Task: estimate the PET-OMAD-S (machine-learned potential) result for BAl₃P₂As₂ (space group P3m1).
Answer: frequency of the lowest Γ-point optical mode (negative values denote imaginary frequencies) 65.47 cm^-1

Q: What does PET-OMat-S (machine-learned potential) give for TaNbC (space group Pm)?
A: The Hill shear modulus is 100.4 GPa and the E_Hill is 261.4 GPa.